Relaxed structures from a DFT study of the gas-phase silylation Ru(Me-amd)2(CO)2 + SiH2Cl2 → Ru(Me-amd)(SiHCl2)(CO)2 + HMe-amd; HMe-amd: N,N'-dimethylacetamidine, Me-amd: N,N'-dimethylacetamidinate

They can include metastable forms and fragments. Learned potentials proposed many of the starting structures.

A free molecule (6 C, 2 Cl, 10 H, 2 N, 2 O, 1 Ru and 1 Si atoms, singlet), relaxed in ωB97X-D3(BJ):
24
pbc="F F F"
Ru -0.814 1.041 0.919
C 1.211 -1.562 1.616
H 0.873 -2.471 1.086
H 2.304 -1.631 1.758
H 0.752 -1.572 2.615
N 0.828 -0.343 0.938
C 1.218 -0.027 -0.297
C 2.178 -0.82 -1.13
H 2.827 -1.449 -0.509
H 1.599 -1.472 -1.804
H 2.798 -0.159 -1.75
N 0.565 1.056 -0.716
C 0.605 1.533 -2.08
H 0.144 2.53 -2.127
H 1.639 1.631 -2.454
H 0.048 0.872 -2.768
C -1.627 0.829 2.597
O -2.097 0.683 3.63
C -2.096 2.318 0.389
O -2.867 3.076 0.02
Cl -1.756 -1.254 -1.656
Si -2.163 -0.655 0.284
H -1.978 -1.877 1.1
Cl -4.191 -0.278 0.337

The products' complex (10 C, 2 Cl, 20 H, 4 N, 2 O, 1 Ru and 1 Si atoms, singlet), relaxed in ωB97X-D3(BJ):
40
pbc="F F F"
Ru 1.44 -0.538 0.081
C -0.005 -2.24 2.683
H 0.583 -3.111 2.357
H 0.169 -2.123 3.768
H -1.073 -2.491 2.537
N 0.405 -1.086 1.923
C 0.062 0.152 2.193
C -0.702 0.61 3.407
H -0.042 1.195 4.068
H -1.106 -0.234 3.979
H -1.532 1.266 3.109
N 0.498 0.995 1.256
C 0.524 2.426 1.465
H -0.487 2.846 1.623
H 1.148 2.719 2.33
H 0.955 2.915 0.581
C -0.817 -2.372 -0.921
H -1.904 -2.54 -0.873
H -0.435 -2.835 -1.848
H -0.368 -2.896 -0.069
N -0.459 -0.961 -0.85
C -1.178 -0.107 -1.515
C -2.283 -0.537 -2.442
H -2.7 0.306 -3.003
H -1.901 -1.279 -3.157
H -3.098 -1.006 -1.87
N -0.94 1.21 -1.377
C -1.374 2.264 -2.273
H -1.052 2.077 -3.31
H -2.466 2.408 -2.245
H -0.899 3.197 -1.944
C 3.054 -0.088 0.909
O 4.031 0.221 1.418
C 2.179 -2.073 -0.682
O 2.654 -3.017 -1.13
Cl 1.282 -0.074 -3.605
Si 2.262 0.494 -1.835
H 3.684 0.286 -2.21
H -0.241 1.429 -0.682
Cl 2.134 2.591 -1.849

The reactants' complex (10 C, 2 Cl, 20 H, 4 N, 2 O, 1 Ru and 1 Si atoms, singlet), relaxed in ωB97X-D3(BJ):
40
pbc="F F F"
Ru 0.942 -0.625 -0.671
C -0.921 1.481 0.94
H -0.769 2.218 0.142
H -1.844 0.921 0.722
H -1.06 2.035 1.885
N 0.254 0.614 0.987
C 0.163 -0.525 1.771
C -0.616 -0.558 3.05
H -0.346 0.31 3.67
H -0.446 -1.478 3.621
H -1.691 -0.481 2.824
N 0.824 -1.491 1.223
C 1.056 -2.812 1.757
H 0.464 -3.552 1.194
H 2.119 -3.068 1.634
H 0.8 -2.893 2.824
C 0.593 1.697 -2.974
H 0.148 1.699 -3.985
H 0.323 2.646 -2.476
H 1.685 1.688 -3.089
N 0.188 0.541 -2.213
C -1.064 0.151 -2.039
C -2.247 0.787 -2.714
H -2.053 0.926 -3.787
H -3.154 0.181 -2.592
H -2.431 1.782 -2.278
N -1.114 -0.834 -1.153
C -2.31 -1.483 -0.686
H -2.999 -0.8 -0.153
H -2.88 -1.963 -1.502
H -2.027 -2.277 0.021
C 2.764 -0.144 -0.63
O 3.875 0.111 -0.711
C 1.361 -2.036 -1.813
O 1.579 -2.927 -2.497
Cl 3.518 2.8 2.914
Si 1.937 1.802 1.902
H 0.874 2.168 2.857
H 2.575 0.476 1.873
Cl 1.932 2.912 0.155

A free molecule (6 C, 2 Cl, 10 H, 2 N, 2 O, 1 Ru and 1 Si atoms, singlet), relaxed in ωB97X-V:
24
pbc="F F F"
Ru -0.787 0.992 0.884
C 1.229 -1.521 1.649
H 0.802 -2.408 1.144
H 2.324 -1.654 1.713
H 0.843 -1.506 2.68
N 0.879 -0.275 1
C 1.221 0.014 -0.254
C 2.113 -0.826 -1.119
H 2.757 -1.485 -0.522
H 1.48 -1.452 -1.772
H 2.74 -0.194 -1.765
N 0.598 1.114 -0.675
C 0.625 1.548 -2.055
H 0.104 2.514 -2.137
H 1.658 1.701 -2.415
H 0.121 0.835 -2.734
C -1.591 0.778 2.569
O -2.041 0.646 3.615
C -2.066 2.274 0.338
O -2.82 3.049 -0.034
Cl -1.813 -1.218 -1.726
Si -2.183 -0.682 0.247
H -1.984 -1.94 1.009
Cl -4.209 -0.304 0.36
